germanium ditelluride in #186
functional: r2SCAN+rVV10
cell volume per atom: 27.2 Å³ per atom

SnGe3(SeO3)8 in P-1
functional: HSE06
theoretical fundamental gap including spin–orbit effects: 5.77 eV

Ag2CdS3SiTe in #8
functional: r2SCAN
ΔHf: -0.46 eV/atom

La47MgNNi15 in #8
functional: PBEsol
ΔHf: -0.18 eV/atom